With DFT (PBE), we obtain for YScAlN3 (P3m1) an atomic volume of 11.6 Å3/atom. With hybrid DFT (HSE06), we obtain for cubic AlP (-1.2% biaxial strain in the (110) plane) a theoretical E_gap of 2.20 eV. Measurements on unstrained AlP (F-43m) find a band gap of 2.52 eV (0 K, indirect).